Simulation summary

crystal & space group & system & functional & remark & result \\
\hline
pristine Mo(110) & - & band of the umbrella of CH3 bonded to In (one mode per cell) at the reacting site after the step InMe3 → InMe2* + Me*, cell covering 1.1 square nanometres & rev-vdW-DF2 & such values missed their lab check in r2SCAN+rVV10; the product may have lower forms & ω$_{harm}$ 1128 cm-1 \\
hydroxyl-covered (0001) face of alpha-Al$_2$O$_3$ bearing 15.3 bridged OH groups per square nanometre & - & O atom (in C8H11O2Si; bonded to C and Si; accepting an H bond from O; one of 2 alike) of the adsorbed product of the step O-H* + SiPh(OMe)3 → O-SiPh(OMe)2* + MeOH, 0.73 nm⁻² coverage & r2SCAN ΔSCF on r2SCAN+rVV10 geometries & not checked against measurements; the product may have lower forms & initial-state part of the O 1s shift (relative to O bonded to C and Si in gaseous SiPh(OMe)3) 0.05 eV \\
HfO$_2$(-111) (monoclinic, hydroxylated, terminal OH 2.3/nm², bridging OH 2.3/nm²) & - & loss peak (mostly the O-H stretch of OH bonded to Hf) in the infrared difference spectrum (after less before, reacting groups only, field normal to the surface, 20 cm-1 line width) of the step O-H* + InMe3 → O-InMe2* + CH4, cell covering 1.3 square nanometres & r2SCAN+rVV10 & not checked against measurements; noisy force constants; the product may have lower forms & infrared (IR) absorption intensity lost per simulation cell, as for one line of the same height 13 km/mol \\
clean Si(001)-2×1, with its top two layers of Ge & - & band of the As-H stretch of AsH2 bonded to Ge (2 modes per cell) at the reacting site after the step AsH3(g) → AsH2* + H* (at the two atoms of one dimer (bare Ge and bare Ge)), cell covering 2.4 square nanometres & DFT-PBEsol & the product may have lower forms & harmonic vibrational frequency (intensity-weighted average) 2050 cm-1 \\
baddeleyite (zirconium(IV) oxide) & - & Ta at the Zr position neighboring N at the O position, charge -1, spin 1/2, on the O site with 4 Zr at a mean 2.21 Å, about C1 symmetry, nucleus: Zr with 6 O at 2.07 to 2.32 Å and 1 N at 2.19 Å, 3.26 Å from the atom with the most spin & DFT-HSE06 & hardly checked against measurements for such a metal; the isotropic part is numerically unsure by about 3 MHz; the isotropic part lacks core polarization & smallest-magnitude principal value of the ⁹¹Zr hyperfine tensor 10.9 MHz; zirconium-91 principal hyperfine coupling (intermediate in magnitude) 13.0 MHz; largest-magnitude principal value of the ⁹¹Zr hyperfine tensor 18.2 MHz \\
zinc blende Si$_{0.5}$Ge$_{0.5}$ & - & O interstitial neighboring the O interstitial, an ordered alloy, charge 0, Cs symmetry, local vibrational mode: the highest of 7, mainly a stretch of Si-O & RPBE at r2SCAN's lattice & - & harmonic vibrational frequency (64-site supercell, single k-point) 920 cm-1 \\
pyridine adsorbed on fluorinated hexagonal La2O3(0001), with 15.0 F per nm² & - & undissociated, 0.83 molecules/nm² & r2SCAN+rVV10 & one of several forms of this termination; the surface is metastable, as it has a lower form & shortest bond from adsorbate N to surface La 2.65 Å \\
zinc blende gallium monophosphide & F-43m, #216 & vacant Ga site neighboring Si at the Ga position, charge 0, Cs symmetry, local vibrational mode: the 3rd highest of 4 & DFT-r2SCAN & the ground state's spin is unsure; a nearby empty level may soften the modes too much & ²⁸Si→³⁰Si isotope shift of the harmonic frequency for the defect's Si atom -7.5 cm-1 \\
wurtzite GaN with 16.7% Ca and 16.7% Si on the cation sublattice & - & film orientation (0001), 0% biaxial strain, Ga$_{32}$Ca$_8$Si$_8$N$_{48}$ simulation cell, one quasi-random structure & DFT (LDA) & not checked against measurements & piezoelectrically stiffened longitudinal sound velocity along the c axis 7.61 km/s \\
isolated Ti adatom on θ-TaN (0001) whose next N sites are all taken by NH & - & - & transition-state theory on r2SCAN+rVV10 with rev-vdW-DF2's prefactor & this method missed its lab check on barriers; it has partly or wholly broken a bond of the surface; the program warned about an electronic state; the slab's magnetism may be an artefact; an idealized termination & rate constant k$_{hop}$(25 °C) per path, easiest direction 2.3e-17 s⁻¹; rate constant k$_{hop}$(100 °C) per path, easiest direction 2.1e-11 s⁻¹; rate constant k$_{hop}$(250 °C) per path, easiest direction 0.00012 s⁻¹; rate constant k$_{hop}$(400 °C) per path, easiest direction 0.71 s⁻¹ \\
dissociation of adsorbed CH$_3$CH(CH$_3$)OH into CH$_3$CH(CH$_3$)O* and H* on Ru(0001) bearing 2.9 trimethylenemethane per nm² & - & 1.02 nm² cell, tmm: trimethylenemethane & r2SCAN+rVV10//rev-vdW-DF2 & the same calculation in rev-vdW-DF2 missed its lab check on clean surfaces' barriers; it binds differently on the clean surface & difference in gas-referenced transition-state energy between the covered and clean surfaces (covered − clean) 0.80 eV \\
Zn-doped 3C-SiC (F-43m, 7.6×10²⁰ cm⁻³, 1.56% of C sites substituted) & - & periodically repeated neutral dopants, lattice constants fixed at the undoped r2SCAN values, no SOC & DFT-r2SCAN & not checked against measurements & ΔE on doping, lowest split VBM level (majority spin) -0.108 eV; spectral weight of the lowest component of the split valence band maximum in the majority-spin channel 86 %; energy of the second-lowest majority-spin VBM-derived level relative to the undoped VBM 1.402 eV; majority-spin spectral weight of the second-lowest VBM sublevel 10 % \\
a-InGaZnO (In:Ga:Zn = 4:1:1) & - & O atom (neighbours Ga at 1.85 Å (which has 4 O), In at 2.06 Å (5 O), In at 2.14 Å (5 O); 2.33 Å from the defect) at an O vacancy (charge +2; the missing O was bonded to 2 In and 1 Ga; nearest metals In at 2.5 Å, Ga at 2.6 Å, In at 2.6 Å, In at 3.2 Å and In at 3.5 Å), broadening width 1 eV, energies corrected to reproduce the experimental peak in ZnO & r2SCAN with a full core hole & such values missed their lab check; a learned potential made the glass & leading-edge position of the O K-edge XAS at σ$_{abs}$ = 0.25 Mb 532.07 eV; centre of gravity of the oxygen K-edge X-ray absorption spectrum over 528–548 eV 538.42 eV; oxygen K-edge absorption peak energy (1st of 3 peaks) 533.7 eV; E$_{peak}$ (O K-edge XAS, 2nd of 3 peaks) 538.6 eV; O K-edge XANES peak position (peak 3 of 3) 544.2 eV \\
the reaction Ni(CH2CHCH2)(Cp)* → Ni(CH2CCH2)(Cp)* + H* on Ni-terminated δ-Ni2Si(100) (axes b < a < c) precovered with 5.7 CH3 per nm² & - & 1.05 nm² cell & optB88-vdW//rev-vdW-DF2 & the same calculation in rev-vdW-DF2 missed its lab check on clean surfaces' barriers; the layer rearranges into a higher form than its reference, and a lower one may exist & energy barrier for the surface reaction from the adsorbed initial state 0.86 eV \\
a 4-atom Zn cluster on monolayer MoS2 & - & lowest form found, unreacted with the surface & rev-vdW-DF2 & the same calculation in r2SCAN+rVV10 missed its lab check & energy per atom to break the cluster up completely into isolated adatoms on the surface 0.15 eV; E$_{detach}$ (one atom to an isolated adatom) 0.19 eV; E$_{form}$ per atom (vs. bulk metal) 0.79 eV; average binding energy per atom of the supported cluster, free-atom reference (positive = bound) 0.31 eV; E_2 + E_2 − E$_N$ (adsorbed clusters, N the total number of atoms) 0.40 eV \\
a-InGaZnO (In:Ga:Zn = 4:2:3) & - & O vacancy with one H 2.8 Å away (charge 0; as H on metal; the missing O was bonded to 2 In and 1 Ga; the metals nearest to the vacant site are Ga at 1.8 Å, Ga at 2.3 Å, In at 2.4 Å, Zn at 2.5 Å and In at 2.9 Å) & LAK on r2SCAN geometries & not checked against measurements; a learned potential made the glass; it may ionize in a larger cell; this form is never the stable one in HSE06 & RMS field spread σ$_B$ of the whole In, Ga and H EPR hyperfine pattern about its center of gravity 109.4 mT; overall ESR hyperfine broadening from In, Ga and H nuclei (standard deviation σ, single dominant nucleus excluded) 16.4 mT; fractional spin participation ratio in a supercell of approximately 170 atoms 0.030 \\
GaN(10-10), with one NH2 on each top Ga and one H on each top N & - & etch step *NH + HBr(g) → Br (held as an anion, near the surface but with no covalent bond to it) + *NH-H (HBr splitting its H-Br bond), 0.99 nm² cell & rev-vdW-DF2//r2SCAN+rVV10 & not checked against measurements & relative energy of the product (separated reactants = 0) 0.59 eV \\
Si$_{22}$C$_{22}$O$_{33}$H$_{66}$ model of organosilicate glass (SiCOH) with a methyl-to-silicon ratio of 1 & - & reaction Si-O + H2S → Si-SH + H-O of one molecule with one Si-O bond, single typical site: bond length 1.63 Å, Si under attack with 3 O and 1 C neighbors, departing O with 2 Si neighbors and a bond angle of 133° & r2SCAN on r2SCAN+rVV10 geometries & barely checked against measurements; the glass is a bond-switching model; probably about 0.2 eV too low, to judge by coupled cluster on molecules & transition-state energy relative to the gas-phase molecule and pristine glass 2.03 eV; ΔE‡ relative to the molecule's lowest minimum beside the bond 1.75 eV \\
zinc blende gallium monoarsenide & F-43m, #216 & Zn at the Ga position neighboring S at the As position, 0 charge state, C_3v configuration & DFT-r2SCAN & - & mean S–Ga distance over 3 neighbors of the defect S atom in a 64-site cell with one k-point 2.445 Å; net spin magnetic moment 0 μB \\
cleavage of H from cyclo[CCHCH$_2$CH$_2$CHCHCHCH]*, yielding cyclo[CCHCH$_2$CHCHCHCHCH]* and H*, on the (101) facet of Al/Cu-terminated θ-CuAl$_2$ & - & - & optB88-vdW//rev-vdW-DF2 & the same calculation in rev-vdW-DF2 missed its lab check; the barrier may be too low, as DFT didn't follow the whole path & energy barrier for the surface reaction from the adsorbed initial state 1.40 eV \\
the reaction (Cp)* → cyclo[CCHCHCHCH]* + H* on Ir(100) & - & - & rev-vdW-DF2 & this method missed its lab check & energy barrier for the surface reaction from the adsorbed initial state 1.29 eV \\
a-SiO$_2$ surface model carrying 1.4 free OH per square nanometre & - & one impact of a neutral 25 eV Ne atom, impacting along the normal, in-plane distances 0.34 Å from O (0.6 Å below the top) and 1.46 Å from Si (1.2 Å below the top), at 0 K, when the force on the projectile peaks & r2SCAN molecular dynamics & one trajectory, not a mean; a learned potential made the glass & force on the incident particle 41.8 eV/Å; distance between the projectile and the nearest O atom 1.34 Å; depth z of the projectile (z = 0 at the topmost host atom, z > 0 below) -0.41 Å \\
zinc blende ZnS & F-43m, #216 & Pb at the Zn position & DFT-HSE06 & a further charge may be stable & max. stable charge state q 2 e; lowest thermodynamically stable charge state 0.00 e \\
a-InZnO (In:Zn = 2:1) & - & O atom (of a hydroxyl; neighbours In at 2.19 Å (which has 6 O), In at 2.22 Å (6 O), In at 2.25 Å (6 O); H at 1.012 Å; 1.01 Å from the defect) at interstitial H (charge +1; as a hydroxyl; nearest metals In at 2.6 Å, In at 2.7 Å, In at 2.8 Å, In at 2.9 Å and In at 3.0 Å) & r2SCAN with a full core hole & such values missed their lab check; a learned potential made the glass & O K-edge onset energy relative to that of the same atom in the defect-free cell 1.60 eV; shift in the center of gravity of the O K-edge absorption relative to the same atom without the defect 1.37 eV \\